Within HSE06 on r2SCAN+rVV10 geometries, aluminum- and germanium-doped Pca2_1 HfO$_{2}$ with the two dopants on 12.5% and 6.25% of the cation sites respectively and 3.12% of the O sites vacant for charge compensation (cell relaxed to zero stress, single Hf$_{26}$Al$_{4}$Ge$_{2}$O$_{62}$ SQS, lowest-energy polarization inversion path found with no imposed uniformity, 32 f.u.) (remark: not checked against measurements; the polar phase is strongly distorted) is found to have a switching barrier of 23.1 meV per formula unit.

Within DFT-r2SCAN, zinc- and silicon-codoped wurtzite AlN, with 12.5% and 12.5% of cation sites occupied, respectively (cell relaxed to zero stress, single Al$_{36}$Zn$_{6}$Si$_{6}$N$_{48}$ SQS, lowest-energy polarization inversion path found with no imposed uniformity, 48 f.u.) (remark: not checked against measurements) is found to have a switching barrier of 80.4 meV per formula unit.